First-principles data

Calculations on C on N's site next to Li on Al's site in wurtzite AlN in P63mc (charge -2, spin 1/2, about C3v symmetry, nucleus: Al with 4 N at 1.87 to 1.90 Å, 4.25 Å from the atom with the most spin, mean of 6 alike) with r²SCAN on HSE06 geometries (remark: the isotropic part lacks core polarization) yield an a_iso(²⁷Al) of 1.31 MHz and a ²⁷Al anisotropic hyperfine constant b (A∥ = a + 2b) of 0.42 MHz.